Formula; Symmetry; System; Functional; Remark; Result
clean ZrN(100) surface with an adsorbed Ag_5 cluster; -; unreacted with the surface; RPBE; "the same calculation in r2SCAN+rVV10 missed its lab check; a larger cell may hold a lower, longer shape; the program warned about an electronic state"; energy of the heaped or upright form less the flat-lying form 0.74 eV
a-In–Ga–Zn–O with cation ratio In:Ga:Zn = 1:3:2; -; "O atom (bonded to 2 Ga and 1 Zn; 3.51 Å from the defect) at interstitial H (charge -1; as a hydroxyl; nearest metals Ga at 2.4 Å, In at 2.7 Å, In at 2.8 Å, Ga at 3.1 Å and Zn at 3.4 Å)"; HSE06 on r2SCAN geometries; "such values missed their lab check; a learned potential made the glass; metals trap two of the electrons, and in HSE06 such forms are almost never as stable as charge +1"; oxygen-17 quadrupolar coupling C_Q 5.96 MHz
gas-phase reaction e + SnCl₃(NCO) → NCO⁺ + SnCl₃ + 2e; -; -; B2GP-PLYP-D3(BJ)//ωB97X-D3(BJ); not checked against measurements; thermodynamic energy threshold E_thr at 0 K 15.30 eV
aluminum nitride (AlN); P6₃mc; ordered alloy with beryllium at a site fraction x = 1/8 on the aluminum sublattice, wurtzite structure, neutral Al7BeN8 cell of symmetry P3m1, in shear on (10-10) along [-12-10], other stresses relaxed; DFT-PBEsol; -; "shear stress based on instantaneous area at a shear strain γ of 1.4% 1.22 GPa; shear stress based on instantaneous area at a shear strain γ of 3.5% 3.08 GPa; shear stress based on instantaneous area at a shear strain γ of 7% 6.23 GPa; shear stress based on instantaneous area at a shear strain γ of 10.5% 9.11 GPa; shear stress based on instantaneous area at a shear strain γ of 14% 11.5 GPa; shear stress based on instantaneous area at a shear strain γ of 17.5% 13.4 GPa"
N vacancy close to the GaN(0001)/Al₂O₃ interface; -; 1.5 Å into the GaN from interface 1, the Ga face, (0001), of GaN against Al2O3; TASK; "one site in one model; a metastable level in HSE06; the defect moves or rebonds away from this site; includes a wider rearrangement of the stack; the same calculation in HSE06 missed its lab check"; "thermodynamic charge transition level ε(+3/+2) referenced to the GaN valence band maximum 1.40 eV; thermodynamic charge transition level ε(+2/+1) referenced to the GaN valence band maximum 0.58 eV"
hydrogenated amorphous carbon (a-C:H) with 36% H (modelled as C96H54); -; one triplet O2 molecule, at one cell's bottleneck, centred 1.8 Å from the nearest atom of the undisturbed glass, closest contact O to H 1.86 Å; transition-state theory on r2SCAN+rVV10; "not checked against measurements; the glass is a bond-switching model; the search can miss sites where the gas takes an electron or reacts; another electronic state may be lower; a lower path may be missing; uncertain by an order of magnitude or more; a real film may be far more permeable"; "decadic logarithm of the gas permeability coefficient in mol·m⁻¹·s⁻¹·Pa⁻¹ for that cell at infinite dilution and 200 °C -24.2; decadic logarithm of the gas permeability coefficient in mol·m⁻¹·s⁻¹·Pa⁻¹ for that cell at infinite dilution and 400 °C -21.4"
Si(001)-(2×1):H surface, apart from the reacting sites; -; reaction NH3(g) → NH2* + H* (dissociative adsorption) at the two atoms of one dimer (bare Ge and bare Ge), 2.36 nm² cell; transition-state theory on ωB97M-V//r2SCAN+rVV10 with a CCSD(T) cluster correction; r2SCAN+rVV10 missed its lab check on barriers; "log10 of the rate constant in s⁻¹ from the adsorbed state at 800 °C 6.7; log10 of the rate constant in s⁻¹ from the adsorbed state at 1000 °C 7.6"
gas-phase dissociation GeH3(OMe)⁻ → GeH2(OMe) + H⁻; -; -; ωB97M-V//ωB97X-D3(BJ); "not checked against measurements; the ion is at best metastable"; dissociation energy at 0 K 2.04 eV
aqueous [MoO3(C2H4NO2)(H2O)]⁻; -; "distorted octahedral, singlet, ligand bound by 1 amine N and 1 carboxyl O; ligand, in any protonation state: glycinate"; B3LYP-D4/C-PCM with no outer waters; -; "Mo–O_carboxyl bond distance 2.169 Å; Mo–N(amine) distance 2.340 Å; shortest bond length from Mo to oxo 1.734 Å; longest bond length from Mo to oxo 1.747 Å; Mo–OH2 bond length 2.456 Å"
TaBr₂ adsorbed on the nitrogen-terminated (101̄1) face of epsilon-phase TaN; -; -; rev-vdW-DF2; this method missed its lab check; formation energy, ΔE_form, using solid Ta, HBr gas and H₂ gas as references -3.65 eV
organosilicate glass (SiCOH) with CH2 as a quarter of its bridges (modelled as Si32C16O48H32); -; one NO molecule, at one cell's bottleneck, in a ring of 7 Si and 7 O atoms, centred 2.4 Å from the nearest atom of the undisturbed glass, closest contact N to O 2.57 Å; PBE0-D3(BJ) on r2SCAN+rVV10 geometries; "not checked against measurements; the glass is a bond-switching model; the search can miss sites where the gas takes an electron or reacts"; "gas permeation barrier, taken as the maximum insertion energy along the easiest path through the glass with respect to the free gas 0.34 eV; diffusion barrier (highest point on the lowest-barrier path through the glass, relative to the lowest-energy site) 0.58 eV"
4H-silicon carbide; -; C-site vacancy complexed with Ti incorporated on the Si sublattice (V_C–Ti_Si), on the hexagonal site of C and the quasi-cubic site of Si, net spin 1 μB at charge -1 and 0 μB at charge -2; DFT-HSE06; such values missed their lab check; emission bandwidth at 0 K for hole capture by a center of charge -2 0.39 eV
O₂(ads) → 2 O(ads) on Cp-covered Rh(111) (1.9 Cp nm⁻²); -; 1.57 nm² cell; harmonic transition-state theory on rev-vdW-DF2; "this method missed its lab check on clean surfaces' barriers; any barrier to entering the layer is left out"; log10 of the reactive sticking probability at 300 °C, assuming no blocking by the layer 0.0
clean Ru(0001) vs. SiOCH modelled as methylated a-SiO₂ with 2.8 Si-CH₃/nm² and 1.4 OH/nm²; -; initial uptake of (ethylcyclopentadienyl)(pyrrolyl)ruthenium with no inhibitor, precursor at 10 Pa; transition-state theory on r2SCAN+rVV10 (no better than guessing on published processes); "this method missed its lab check on sticking probabilities; first steps on ideal surfaces, not a film's selectivity; one patch of a glass that a learned potential made; the slab may have a lower form; this approach missed its lab check on selectivity; uptake on Ru(0001) may be too high"; "log10 of the relative uptake rate on Ru(0001) versus SiOCH at 150 °C 13.9; log10 of the relative uptake rate on Ru(0001) versus SiOCH at 250 °C 11.4; log10 of the relative uptake rate on Ru(0001) versus SiOCH at 350 °C 9.7"
N_O defect in a-In-Ga-Zn-O with a cation ratio of In:Ga:Zn = 4:2:3; -; Fermi level at the conduction band minimum, against ½N2 and ½O2; DFT-HSE06; "a learned potential made the glass; not checked against measurements, and a related check on crystals missed"; "root-mean-square deviation of the formation energy from its site average, charge +1 0.31 eV; root-mean-square deviation of the formation energy from its site average, charge -1 0.33 eV"
an isolated pair of neutral F and Lu atoms; -; lowest electronic state found, head-on collision, by centre-of-mass energy; scalar-relativistic PBE0; not checked against measurements; "distance of closest approach at 1000 eV 0.488 Å; distance of closest approach at 3000 eV 0.334 Å"
hexagonal gallium nitride; -; O at an interstitial site (Oᵢ), charge -2; DFT-r2SCAN; -; "on-site spring constant k_min of oxygen in the most compliant direction 14.2 eV/Å²; middle eigenvalue of the on-site force-constant matrix of O 22.3 eV/Å²; on-site force constant of O along the stiffest direction 22.3 eV/Å²"
abstraction BBr₃(g) + SiH₃(g) → BBr₂(g) + SiH₃Br(g); -; -; PBE0-D3(BJ)//ωB97X-D3(BJ); -; reaction enthalpy ΔHr (298 K) 29.7 kJ/mol
the gas-phase dissociative ionization e⁻ + VO(OiPr)3 → V(OiPr)3 + O⁺ + 2 e⁻; -; -; ωB97M-V//ωB97X-D3(BJ); not checked against measurements; thermodynamic energy threshold E_thr at 0 K 19.62 eV
amorphous In2O3; -; "O atom (bonded to 4 In; 2.87 Å from the defect) at interstitial H (charge -1; as H on metal; nearest metals In at 1.8 Å, In at 2.0 Å, In at 3.1 Å, In at 3.4 Å and In at 3.4 Å)"; DFT-r2SCAN; "such values missed their lab check; a learned potential made the glass; usually not the lowest form at this charge; includes a lasting rearrangement of the glass"; "oxygen-17 quadrupolar coupling C_Q 2.90 MHz; quadrupole asymmetry parameter η 0.41"
Ir(EtCp)(CO)2 adsorbed on Ir(111); -; -; detailed balance with unit sticking on optB88-vdW//rev-vdW-DF2; the same calculation in rev-vdW-DF2 missed its lab check on binding energies; "desorption rate constant at 200 °C, log10(k/s⁻¹) -18.7; desorption rate constant at 300 °C, log10(k/s⁻¹) -12.1; desorption rate constant at 400 °C, log10(k/s⁻¹) -7.5"
F-covered TiN(100) surface with N/Ti termination (atomic F adlayer); -; 1.07 nm² cell; RPBE//rev-vdW-DF2; not checked against measurements; "E_form per adsorbate (mean, 0.9 nm⁻², F₂(g) reference) -4.16 eV; E_form per adsorbate (mean, 3.7 nm⁻², F₂(g) reference) -4.06 eV; E_form per adsorbate (mean, 5.6 nm⁻², F₂(g) reference) -3.97 eV; E_form per adsorbate (mean, 7.5 nm⁻², F₂(g) reference) -3.87 eV; E_form per adsorbate (mean, 9.3 nm⁻², F₂(g) reference) -3.79 eV; E_form per adsorbate (mean, 11.2 nm⁻², F₂(g) reference) -3.75 eV"
[SbF₆]⁻(aq); -; octahedral, singlet; B3LYP-D4/C-PCM with no outer waters; -; highest harmonic vibrational frequency 605 1/cm
Ge-doped monoclinic ZrO₂ (P21/c) with 3.12% of cation sites doped and uncompensated O vacancies on 1.56% of O sites; -; stress-free, one quasi-random Zr31GeO63 cell; r2SCAN+rVV10; not checked against measurements; "VRH bulk modulus 159 GPa; polycrystalline shear modulus in the Hill approximation 87 GPa"
a-In–Ga–Zn–O with cation ratio In:Ga:Zn = 5:1:3; -; "O atom (bonded to 1 In, 1 Ga and 1 Zn; 3.90 Å from the defect) at an O vacancy (charge +2; the missing O was bonded to 3 In; nearest metals In at 2.1 Å, In at 2.4 Å, In at 2.5 Å, Ga at 3.1 Å and Zn at 3.5 Å)"; DFT-r2SCAN; "not checked against measurements; a learned potential made the glass; without the cell's charged background, about 0.2 eV higher per unit of positive charge; with the core hole its sign may differ"; "initial-state contribution to the O 1s binding energy shift from the average over O atoms in the defect-free film -0.12 eV; O 1s binding energy shift in the initial-state approximation, relative to the same atom without the defect 0.03 eV"
the transition state of the gas-phase oxidative addition Ni(PF3)3 + SiH4 → NiH(SiH3)(PF3)3; -; triplet path; ωB97X-D3(BJ); -; "breaking Si–H bond length 2.11 Å; MBO(Si–H) for the breaking bond 0.21; length of the forming Ni–Si bond 2.28 Å; Mayer bond order (MBO) of the Ni–Si bond being formed 0.69; length of the forming Ni–H bond 1.59 Å; Mayer bond order (MBO) of the Ni–H bond being formed 0.58"
an O vacancy in amorphous In-Ga-Zn oxide (In:Ga:Zn = 2:3:1); -; 174-atom sample no. 3; HISS; "a learned potential made the glass; not checked against measurements"; thermodynamic (+2/0) level measured downwards from the conduction band minimum, with the site optimized separately for each charge state 0.27 eV
amorphous Al₂O₃ film with TiN(001) top and bottom electrodes and 5.2 × 10¹⁴ cm⁻² of extra oxygen; -; "O atom (bonded to 4 Al at 1.82 to 2.14 Å; 4.6 Å from the defect's centre; 4.0 Å into the amorphous Al2O3 from the electrode's outer plane) at an O vacancy (1.9 Å into the amorphous Al2O3 from the electrode's outer plane) in a stack"; LAK ΔSCF on r2SCAN geometries; "atoms' shifts narrowly missed their lab check; one small model of the interface; the stack has a lower, rebuilt form"; O 1s CLS vs. the same atom with the defect absent 1.13 eV
(2×1)-reconstructed Si(100) surface with each dimer atom capped by one H; -; "C atom (in C5H13O2Si; bonded to 3 H and O; one of 2 alike) of the adsorbed product of the step Si-H* + Si(nPr)(OMe)3 → Si-Si(nPr)(OMe)2* + MeOH, coverage 0.85 per nm²"; PBEsol ΔSCF on r2SCAN+rVV10 geometries; "not checked against measurements; the product may have lower forms"; core-level C 1s binding-energy shift (relative to C bonded to 3 H and O in gaseous Si(nPr)(OMe)3) -1.44 eV
the gas-phase ion-pair formation e⁻ + CuCl(NCMe) → Cu(NCMe)⁺ + Cl⁻ + e⁻; -; NCMe: acetonitrile; B2GP-PLYP-D3(BJ)//ωB97X-D3(BJ); not checked against measurements; thermodynamic energy threshold E_thr at 0 K 7.11 eV
BH3 adsorbed on Ru(0001) precovered with 2.5 acac per nm²; -; 1.59 nm² cell, acac: acetylacetonate; rev-vdW-DF2; -; "net Bader charge of the adsorbate -0.31 e; ΔΦ_ads -0.04 eV; upper end of the adsorbate's harmonic vibrational spectrum 1952 1/cm"
Σ11 (332)[1-10] symmetric tilt grain boundary in diamond-cubic Ge; -; -; DFT-PBEsol; "not checked against measurements; may not be converged; may depend on the cell's size"; ideal work of separation 1.89 J/m²